HSE06 hybrid DFT gives InN₂Sc [P-6m2, no. 187] an E_rel (reference: P-3m1 ordering, 50% unlike pairs) of 24.43 meV/atom.

BEEF-vdW predicts that Cu₂InSn [P-3m1, no. 164] (P-3m1 chemical order, 75% hetero-pairs) (remark: doubtful: it includes the strain energy of another functional's geometry) has an E_rel (reference: P-3m1 ordering, 50% unlike pairs) of -0.714 meV/atom.